Computed values

formula, symmetry, system, method, remark, result
alpha-Al2O3, R-3c, "Ga-vacancy pair (GaAl–VO), charge -1, spin 1/2, about C1 symmetry, nucleus: Al with 5 O at 1.79 to 2.09 Å, 2.51 Å from the atom with the most spin", DD-PBE0 on HSE06 geometries, the isotropic part lacks core polarization, isotropic component of the aluminum-27 hyperfine interaction 295 MHz; ²⁷Al dipolar hyperfine coupling b (A∥ = a_iso + 2b) 15.8 MHz
Y3Al5O12 garnet, -, "Be replacing Al (BeAl), Wyckoff position 24d, coordinated by 4 O at an average distance of 1.77 Å", DD-RSH-CAM, this method missed its lab check on levels, "PL FWHM (300 K, electron capture, initial charge 0) 0.90 eV"
low-cristobalite SiO2(101) with 4.9 single silanol groups per square nanometre, -, "reaction O-La(iPrCp)2* + O3 → O-La(iPrCp)(iPrCpO3)* (oxidant's insertion; following O-H* + La(iPrCp)3 → O-La(iPrCp)2* + iPrCpH; the grafted La is bonded to two O and two OH of the surface), periodic surface cell, 1.63 nm²", transition-state theory on rev-vdW-DF2//r2SCAN+rVV10, not checked against measurements; a barrierless path may exist; a higher saddle may lie on the way; an electron probably moves on adsorption; one determinant describes ozone poorly; the reference surface relaxed to a lower form; the surface has already gained unpaired spins, "log10 k (s⁻¹) for barrier crossing from the adsorbed state, 100 °C 1.1; log10 k (s⁻¹) for barrier crossing from the adsorbed state, 200 °C 3.4; log10 k (s⁻¹) for barrier crossing from the adsorbed state, 300 °C 4.8; log10 k (s⁻¹) for barrier crossing from the adsorbed state, 400 °C 5.9"
a-In-Ga-O (cation ratio In:Ga = 3:1), -, "In atom (bonded to 4 O; 3.04 Å from the defect) at interstitial H (charge +1; as a hydroxyl; nearest metals In at 2.4 Å, In at 2.6 Å, Ga at 2.8 Å, In at 2.8 Å and In at 3.0 Å)", r²SCAN, "not checked against measurements; a learned potential made the glass; includes a lasting rearrangement of the glass; without the cell's charged background, about 0.2 eV higher per unit of positive charge; with the core hole its sign may differ", "In 1s BE shift (initial state only) vs. mean In BE of the defect-free film 0.33 eV; In 1s binding energy shift in the initial-state approximation, relative to the same atom without the defect 0.08 eV"
"initially bare GaN(10-10), after replacing 2 N by 3 O at 1.0 places per nm²", -, 0.99 nm^2 surface supercell, rev-vdW-DF2//r2SCAN+rVV10, -, "shift of the vacuum level from the unmodified surface, relative to the potential deep in the slab 0.46 eV"
Nb, Im-3m, "unsupported 0.7-nm-thick nanosheet with (110) faces, made, 3-atomic-layer slab, ordered F adsorption on the top side at a coverage of 6.4 × 10¹⁴ atoms/cm², conduction along [1-1-1] at 300 K", r²SCAN, not checked against measurements, ballistic Landauer conductance per unit width at μ − EF = -0.2 eV 9.56 G₀/nm; ballistic Landauer conductance per unit width at μ − EF = -0.1 eV 9.36 G₀/nm; ballistic Landauer conductance per unit width at μ − EF = +0.1 eV 9.39 G₀/nm; ballistic Landauer conductance per unit width at μ − EF = +0.2 eV 9.74 G₀/nm
"bare WC(0001), ending in W", -, "ordered monolayer of the thiol C18H38S (R-SH → RS* + ½ H2, R = octadecyl)", rev-vdW-DF2, "not checked against measurements; a small difference, which magnifies errors", differential reaction energy per molecule from 3.90 to 4.55 molecules/nm² (negative = favorable) -3.5 eV; differential reaction energy per molecule from 4.55 to 5.47 molecules/nm² (negative = favorable) -1.9 eV
wurtzite GaN with 4.17% Li and 8.33% Hf on the cation sublattice, -, "zero external stress, single Ga42Hf4Li2N48 SQS cell, concerted ferroelectric switching via layered hexagonal geometry", r2SCAN+rVV10, -, mean anion travel with respect to the cation sublattice 1.264 angstrom; effective anion charge averaged over the switching path -2.97 e
reaction AlH(CH3)2* → AlH(CH3)* + CH3* on Al/Ni-terminated NiAl(110) precovered with 3.0 (EtCp) per nm², -, cell cross-section 1.64 nm^2, harmonic transition-state theory on RPBE//rev-vdW-DF2, an adsorbed state may be short-lived; the saddle has no imaginary mode on a rigid slab, log10 of the backward rate constant in site⁻¹ s⁻¹ at 300 °C and unit coverages 5.2
a-In-Ga-O (cation ratio In:Ga = 1:2), -, "H atom (of a hydroxyl; nearest O at 0.971 and 2.10 Å; its O has Ga at 2.03 Å (which has 5 O), Ga at 2.03 Å (5 O), In at 2.15 Å (6 O); H at 2.13 Å) at an O vacancy holding two H (charge +2; as one H on metal and a hydroxyl; the missing O was bonded to 2 In and 1 Ga; nearest metals Ga at 1.9 Å, In at 2.7 Å, Ga at 3.0 Å, Ga at 3.2 Å and In at 3.4 Å)", r²SCAN, "such values missed their lab check, which had only other elements; a learned potential made the glass", ²H quadrupolar coupling constant (C_Q) 0.276 MHz; asymmetry parameter of the nuclear quadrupole interaction 0.07
rhombohedral YOF, R-3m, K on Y's site, r2SCAN with HSE06 band edges, such peaks were too low in GaN, "free-to-bound emission peak (radiative electron capture, initial q = -1) 3.85 eV"
O-vacancy defect near the interface between SiO2 and Si(110), -, "3.4 Å deep in the a-SiO2 layer measured from interface 2, bonded to 2 Si", TASK, one site in one model; shallow levels aren't counted, stable charge q for EV ≤ EF ≤ EC of Si 0.00 e
the reaction CH3OH* → CH3O* + H* on Rh(111) precovered with 1.3 acac per nm², -, "1.57 nm² cell, acac: acetylacetonate", RPBE//rev-vdW-DF2, -, forward activation barrier from the adsorbed reactant 0.98 eV; reverse activation barrier from the separately adsorbed products 0.74 eV
"TiO2 in the rutile structure with Ti partially replaced by Zn and Sb (1 and 2, respectively, in 16 formula units)", -, "lowest-energy ordering among those sampled, stress-free, SG Fmm2, parent rutile axes labelled so that a ≤ b", DFT-LDA, not checked against measurements; the rutile cell can't hold a distortion that may lower it; functionals disagree on whether it's polar; undoped rutile TiO2 comes out much too soft; includes local shifts around the defects, site-averaged Ti polar displacement δa 0.000 angstrom; average polar displacement of Ti along b 0.000 angstrom; mean Ti polar displacement along the c axis 0.004 angstrom; ionic polarization calculated from formal charges 0.7 μC cm⁻²
diffusion of the interstitial H along the coincidence interface of tetragonal MoSi2(110) with N-terminated TiN(111), -, "4:9 lattice match, 0.1° rotation, strains of 0.9% and 0.6% in TiN", RPBE, the same calculation in r2SCAN missed its lab check; an idealized interface, segregation energy referenced to the identical defect in bulk MoSi2 (negative values favor segregation) -1.29 eV
all-amorphous HfO2-on-In2O3 stack, -, O atom (bonded to 1 Hf at 2.09 Å and 3 In at 2.22 to 2.39 Å; 2.3 Å from the defect's centre; 2.1 Å into the amorphous In2O3 from the interface) at an O vacancy (charge +2; 2.6 Å into the amorphous In2O3 from the interface) in a stack, HSE06 ΔSCF, atoms' shifts narrowly missed their lab check; one small model of the interface; includes a wider rearrangement of the stack, EB − ⟨EB⟩ for O 1s (average taken inside the amorphous In2O3 without the defect) 0.53 eV
bare TiO2(110) in the rutile structure, -, "ordered monolayer of the thiol C11H24OS (R-SH → RS* + H*, R = 11-hydroxyundecyl, H* on a surface anion), areal density 3.49 nm⁻², 2-molecule supercell", rev-vdW-DF2, "sensitive to the slab's thickness; protons moved, so the layer isn't quite the equation's product", "number of gauche torsions along the tails, Ng 0 per cell; average number of bonds formed with the substrate 1 per molecule; average distance from the adsorbate's S to the surface Ti atoms it is bonded to 2.58 angstrom"
cleavage of the Si–O bond by aqueous HF2⁻ in the Si(OH)2F-OSi(OH)3 cluster model of SiO2, -, "1 explicit waters beyond the reactants, c(etchant) = 1 mol/L, associative", ωB97M-V/C-PCM//B3LYP-D4, this method missed its lab check; the change with temperature is unreliable; with so few waters the barrier may be far off, log10 of the Eyring rate constant per bond (s⁻¹) at 80 °C and 1 M etchant 6.9
all-amorphous Al2O3-on-InGaZn4O7 stack, -, Al atom (bonded to 5 O at 1.80 to 1.92 Å; 2.3 Å from the defect's centre; 2.1 Å into the amorphous Al2O3 from the interface) at an O vacancy with added F (charge +1; 2.1 Å into the amorphous Al2O3 from the interface) in a stack, HSE, one small model of the interface, "aluminum partial atomic charge (IAO scheme, ground state) 1.23 e"
amorphous Si3N4 with 4.3 NH2/nm² and 4.3 NH/nm², -, "band of the symmetric N-H stretch of NH2 bonded to Si (the lower in wavenumber of 2 such; one mode per cell) at the reacting site after the step N-H* + SiMe3(NMe2) → N-SiMe3* + HNMe2, supercell cross-section 1.2 nm²", GGA-PBEsol, "one small patch, and a learned potential made the glass; the product may have lower forms", d_avg of the bonds involved in the stretching mode 1.026 angstrom
m-HfO2, -, "Sn-H pair (Sn_Hf–H_i), total magnetic moment 1 μB for q = 0 and 0 μB for q = -1, metastable configuration at q = -1", r²SCAN, "one charge is never the lowest (negative U); the host also self-traps holes; such barriers missed their lab check, and real ones can be far lower", "Eb,p (classical, CC diagram, q = -1 before capture) 1.29 eV; nonradiative hole capture barrier in the Marcus approximation, charge state -1 before capture 1.22 eV"
surface decomposition of COOH* to CO2* + H* on the Al termination of Ni2Al3(10-11), -, -, RPBE//rev-vdW-DF2, not checked against measurements, reaction energy for separately adsorbed reactants and products -0.69 eV
a-In–Ga–Zn–O with cation ratio In:Ga:Zn = 1:4:1, -, "O atom (neighbours Ga at 1.81 Å (which has 4 O), Ga at 1.85 Å (4 O), Zn at 1.99 Å (5 O)), defect-free, melt-quenched sample 1, broadened by 1 eV, energy scale aligned to the experimental peak of ZnO", r2SCAN with half a core hole, not checked against measurements; a learned potential made the glass, peak absorption cross section at the oxygen K edge (1st peak out of 2) 1.25 Mb; O K-edge absorption cross section at the 2nd of 2 peaks 0.70 Mb
gaseous Te(NMe2), -, name: (dimethylamido)tellurium, binary-encounter-Bethe (BEB) theory on G0W0 levels//ωB97X-D3(BJ), not checked against measurements, electron energy at the ionization cross section maximum 62 eV
diamond-cubic Ge, Fd-3m, "Al on Ge's site next to N on Ge's site, at the measured lattice, charge -1, spin 1/2, about Cs symmetry, nucleus: Ge with 4 Ge at 2.45 Å, 6.22 Å from the atom with the most spin", PBEsol on HSE06 geometries, this charge is never the stable one; the isotropic part lacks core polarization, isotropic ⁷³Ge hyperfine constant -12.5 MHz; ⁷³Ge axial hyperfine parameter b (defined by A∥ = a + 2b) -0.75 MHz
clean InN(10-10), -, "reaction AlCl3(g) → AlCl2* + Cl* (dissociative adsorption; AlCl2 goes to the N atom and Cl to the In atom) at two bonded surface atoms (bare In and bare N), 1.61 nm² cell", rev-vdW-DF2//r2SCAN+rVV10, not checked against measurements, binding energy before reaction (negative if bound) -3.36 eV; ΔE_rxn from the separated reactants to the product -3.70 eV
gas-phase dissociative ionization e⁻ + Y(NHMe)3 → Y(NHMe)2⁺ + NHMe + 2 e⁻, -, -, B2GP-PLYP-D3(BJ)//ωB97X-D3(BJ), not checked against measurements, thermochemical threshold at 0 K 9.08 eV
a-In-Zn-O (cation ratio In:Zn = 5:1), -, "In atom (bonded to 6 O at 2.11 to 2.27 Å), quenched sample no. 7, free of defects", r²SCAN, "such values missed their lab check, which had only other elements; a learned potential made the glass", C_Q (e²qQ/h) of ¹¹⁵In 122 MHz; asymmetry parameter of the nuclear quadrupole interaction 0.33
a Si dangling bond (backed by two O and one Si) with As in place of the Si near the interface of SiO2 on Si0.75Ge0.25(110) strained to Si, -, 1.4 Å into the amorphous SiO2 from interface 1, r²SCAN, one site in one model; shallow levels aren't counted, lowest-energy charge state over the entire Si0.75Ge0.25 bandgap 0.00 e
TiN(111) terminated by a full NH layer at the next N lattice sites, -, "reaction N-TiI3* + NH3 → N-TiI2(NH2)* + HI (co-reactant's ligand exchange; following N-H* + TiI4 → N-TiI3* + HI; the grafted Ti is bonded to one N and two NH of the surface), periodic surface cell, 0.93 nm²", r2SCAN+rVV10, the reference surface isn't in its lowest form, Ti-N internuclear distance across the new bond in the optimized product structure 1.88 angstrom; H-N internuclear distance across the new bond in the optimized product structure 1.02 angstrom
amorphous In-Zn oxide (In:Zn = 2:1), -, "Zn atom (bonded to 4 O; to 5 O without the defect; 2.45 Å from the defect) at interstitial H (charge -1; as H on metal; nearest metals Zn at 1.7 Å, In at 2.0 Å, Zn at 2.5 Å, In at 3.1 Å and In at 3.3 Å)", r²SCAN, such values missed their lab check; a learned potential made the glass; usually not the lowest form at this charge; includes a lasting rearrangement of the glass, ⁶⁷Zn quadrupolar coupling constant C_Q -33.1 MHz; asymmetry parameter of the nuclear quadrupole interaction 0.17
a-In–Ga–Zn–O with cation ratio In:Ga:Zn = 2:1:1, -, "O atom (neighbours Zn at 1.99 Å (which has 4 O), Zn at 2.04 Å (4 O), In at 2.11 Å (4 O), In at 2.23 Å (6 O)), defect-free, melt-quenched sample 8, broadened by 1 eV, energy scale aligned to the experimental peak of ZnO", r2SCAN with a full core hole, not checked against measurements; a learned potential made the glass, absorption cross-section at the only O K-edge peak 1.41 Mb